Computed values

Task: estimate the SevenNet-0 (machine-learned potential) result for cubic NbCo2Cu in Fm-3m (on the lattice of NbCo2Al) (remark: without LO-TO splitting).
Answer: highest zone-center phonon frequency 159 cm⁻¹

Task: estimate the r2SCAN result for orthorhombic Cu3TaS2Te2 in Cmm2 (remark: without LO-TO splitting).
Answer: highest zone-center phonon frequency 409 cm⁻¹

Task: estimate the PET-OMat-S (machine-learned potential) result for beta1-Cu3Al (+1.5% uniaxial strain along [111], other dimensions held) (remark: without LO-TO splitting).
Answer: highest zone-center phonon frequency 283 cm⁻¹

Task: estimate the PET-OMat-S (machine-learned potential) result for monoclinic Cu2GeS3 in Cc (remark: without LO-TO splitting).
Answer: highest zone-center phonon frequency 374 cm⁻¹

Task: estimate the r²SCAN+D3(BJ)-ATM result for 2H-YCuO2 (+1.6% uniaxial strain along [0001], other dimensions held) (remark: without LO-TO splitting).
Answer: highest zone-center phonon frequency 711 cm⁻¹

Q: What does LDA give for monoclinic Ga2AlAsTe3 in Cm (remark: without LO-TO splitting)?
A: The highest zone-center phonon frequency is 360 cm⁻¹.

Task: estimate the PET-MAD-S 1.6 (machine-learned potential) result for monoclinic PdAs2 in C2/c (remark: without LO-TO splitting).
Answer: highest zone-center phonon frequency 254 cm⁻¹

Task: estimate the LDA result for WPt2Cu in P4/mmm (+1.5% biaxial strain in the (100) plane) (remark: without LO-TO splitting).
Answer: highest zone-center phonon frequency 217 cm⁻¹